Simulation summary

* amorphous In-Ga-Zn oxide (In:Ga:Zn = 2:2:1), O atom (neighbours Ga at 1.87 Å (which has 4 O), Zn at 1.97 Å (4 O), Zn at 2.07 Å (5 O), In at 2.36 Å (6 O)), defect-free, quenched sample 7: LAK ΔSCF on r2SCAN geometries (remark: not checked against measurements; a learned potential made the glass) O 1s XPS binding energy shift vs. the mean over O atoms in the defect-free film 0.26 eV
* GeO2 on (001) germanium (model 2), O atom (bonded to 2 Ge at 1.73 Å with an angle of 154°; 4.9 Å into the amorphous GeO2 from the interface) in a stack: r2SCAN ΔSCF on HSE06 geometries (remark: atoms' shifts narrowly missed their lab check; one small model of the interface) O 1s binding energy shift relative to the average inside the amorphous GeO2 0.12 eV
* amorphous Al2O3 with 7.2 OH groups/nm², O atom (bonded to H and C; donating an H bond to O) of intact adsorbed HCOOH, adsorbed at an areal density of 0.90/nm²: r2SCAN ΔSCF on r2SCAN+rVV10 geometries (remark: not checked against measurements; one small patch, and a learned potential made the glass; the surface is metastable, as it has a lower form; at best metastable, as a reacted form is lower; less sure, as electrons probably drifted into a level that the hole pulls down) O 1s CLS vs. gaseous HCOOH (O site bonded to H and C) -1.13 eV, final-state (screening) part of the O 1s shift (relative to O bonded to H and C in gaseous HCOOH) -1.44 eV
* ZnGaInO4 (space group P2/m, #10), vacancy–Al defect pair (V_{O}–Al_{Ga}), Ga and Zn ordered in rows, charge 0, on the O site with 2 Ga at 1.88 to 2.15 Å and 2 Zn at 1.97 Å, atom: O with 1 Al at 1.76 Å, 2 Zn at 2.00 to 2.01 Å and 1 Ga at 2.23 Å, 1.8 Å from the defect: PBEsol ΔSCF on r2SCAN geometries (remark: such values missed their lab check) oxygen 1s core-electron binding energy minus its value at the same site in the defect-free lattice -0.03 eV, ΔEB(O 1s) relative to the perfect-crystal O site average 0.07 eV
* clean Mo(110), O atom (bonded to H and C, and to Mo of the surface) of intact adsorbed CF3COOH, adsorbed at an areal density of 0.89/nm²: RPBE ΔSCF on r2SCAN+rVV10 geometries (remark: not checked against measurements) XPS chemical shift of O 1s vs. O bonded to H and C in the free CF3COOH molecule, corrected by adding the adsorbate-free surface's work function -3.42 eV
* clean Ru(0001), O atom (bonded to O, and to 2 Ru of the surface) of intact adsorbed O2, adsorbed at an areal density of 0.99/nm²: PBEsol ΔSCF on r2SCAN+rVV10 geometries (remark: not checked against measurements; at best metastable, as a reacted form is lower) ΔBE(O 1s) vs. O bonded to 2 H in gas-phase H2O, after adding the work function Φ of the adsorbate-free surface -3.40 eV
* amorphous oxide of In and Zn in the atomic ratio 1:1, O atom (neighbours In at 2.11 Å (which has 5 O), In at 2.30 Å (6 O), In at 2.31 Å (6 O), Zn at 2.45 Å (5 O)), no defects, quench #2: r2SCAN ΔSCF (remark: not checked against measurements; a learned potential made the glass) O 1s XPS binding energy shift vs. the mean over O atoms in the defect-free film -0.37 eV
* a-InGaZnO (In:Ga:Zn = 2:1:1), O atom (of those within 4 Å) whose 1s level changes most at interstitial H (charge -1): r2SCAN ΔSCF (remark: not checked against measurements; a learned potential made the glass; without the cell's charged background, about 0.2 eV higher per unit of positive charge; some sites include a lasting rearrangement of the glass; most sites probably have a lower form) O 1s BE shift vs. the defect-free film's O mean (average of the 3 sites with 1 In, 1 Ga, and 1 Zn nearest neighbors) -0.28 eV
* amorphous In-Zn oxide (In:Zn = 1:5), O atom (of a hydroxyl; neighbours Zn at 2.01 Å (which has 4 O), Zn at 2.08 Å (5 O), In at 2.25 Å (5 O); H at 0.991 Å; 0.99 Å from the defect) at interstitial H (charge +1; as a hydroxyl; nearest metals Zn at 2.4 Å, In at 2.8 Å, Zn at 2.8 Å, Zn at 2.8 Å and In at 2.9 Å): r2SCAN ΔSCF (remark: a learned potential made the glass; includes a lasting rearrangement of the glass; without the cell's charged background, about 0.2 eV higher per unit of positive charge) O 1s XPS binding energy shift vs. the mean over O atoms in the defect-free film 1.40 eV
* amorphous oxide of In and Ga in the atomic ratio 1:1, O atom (of a hydroxyl; neighbours Ga at 1.96 Å (which has 5 O), In at 2.09 Å (6 O); H at 1.008 Å; 1.01 Å from the defect) at interstitial H (charge +1; as a hydroxyl; nearest metals Ga at 2.5 Å, Ga at 2.7 Å, In at 2.7 Å, In at 2.7 Å and Ga at 2.8 Å): r2SCAN ΔSCF (remark: a learned potential made the glass; without the cell's charged background, about 0.2 eV higher per unit of positive charge) O 1s XPS binding energy shift vs. the mean over O atoms in the defect-free film 1.12 eV
* H/Si(100)-(2×1) (1 ML, one H per dimer atom), O atom (in C5H6F3O2; bonded to C, and to Si of the surface; accepting an H bond from O) of reacted trifluoroacetylacetone (enol) (turned into C5H6F3O2 (with H from the slab, on Si)), adsorbed at an areal density of 0.85/nm²: HSE06 ΔSCF on r2SCAN+rVV10 geometries (remark: not checked against measurements; other products may be lower) core-level O 1s binding-energy shift (relative to O bonded to H and C in gaseous Htfac) -2.76 eV
* In0.5Ga0.5As(110)–Al2O3 interface structure, O atom (bonded to 3 Al at 1.71 to 1.85 Å; 5.3 Å into the amorphous Al2O3 from the interface) in a stack: HSE06 ΔSCF (remark: atoms' shifts narrowly missed their lab check; one small model of the interface; the alloy is an ordered stand-in) O 1s binding energy shift relative to the average inside the amorphous Al2O3 -0.07 eV
* a-InGaZnO (In:Ga:Zn = 4:1:1), O atom (of a hydroxyl; neighbours Ga at 1.91 Å (which has 4 O), In at 2.24 Å (6 O); H at 0.969 Å; 0.97 Å from the defect) at interstitial H (charge -1; as a hydroxyl; nearest metals Ga at 2.4 Å, In at 2.6 Å, In at 2.7 Å, In at 2.8 Å and In at 3.2 Å): LAK ΔSCF on r2SCAN geometries (remark: a learned potential made the glass; metals trap two of the electrons, and in HSE06 such forms are almost never as stable as charge +1; includes a lasting rearrangement of the glass; without the cell's charged background, about 0.2 eV higher per unit of positive charge) O 1s XPS binding energy shift vs. the mean over O atoms in the defect-free film 1.82 eV
* amorphous Al2O3 on amorphous InGaZn4O7, O atom (bonded to 1 H at 0.98 Å and 3 Zn at 2.00 to 2.09 Å; bonded to the added H; 5.3 Å into the amorphous InGaZn4O7 from the interface) at Sn on Zn's site with added H (charge +3; 3.3 Å into the amorphous InGaZn4O7 from the interface) in a stack: PBEsol ΔSCF on HSE06 geometries (remark: atoms' shifts narrowly missed their lab check; one small model of the interface) O 1s core-electron binding energy shift (ΔCEBE), zeroed at the interior average of the amorphous InGaZn4O7 film without the defect 1.64 eV, O 1s core-level shift in the initial-state approximation, relative to the average for atoms inside the amorphous InGaZn4O7 in the absence of the defect 0.87 eV, O 1s binding energy shift arising from final-state effects, relative to the average line inside the amorphous InGaZn4O7 in the absence of the defect 0.77 eV
* aminated monoclinic HfO2(001), with 3.8 bridging NH2 and 3.8 bridging OH per nm², O atom (in C2H3O2; bonded to C, and to 2 Hf of the surface) of reacted acetic acid (split into C2H3O2 (on Hf) and H (on N)), coverage 0.95 per nm²: HSE06 ΔSCF on r2SCAN+rVV10 geometries (remark: not checked against measurements; the surface is metastable, as it has a lower form; other products may be lower) O 1s core-level shift with respect to C-bound O in gaseous AcOH -1.78 eV
* (0001) surface of 4H-SiC with every top-layer Si atom terminated by a single OH, O atom (bonded to O and Si of the surface) of reacted atomic O (turned into HO2 (with OH from the slab, on Si)), adsorbed at an areal density of 1.02/nm²: r2SCAN ΔSCF on r2SCAN+rVV10 geometries (remark: not checked against measurements; an idealized termination; other products may be lower; less sure, as electrons probably drifted into a level that the hole pulls down) O 1s binding energy shift relative to O bonded to 2 H in gas-phase H2O -2.37 eV, final-state contribution to the O 1s core-level shift relative to O bonded to 2 H in gas-phase H2O -3.68 eV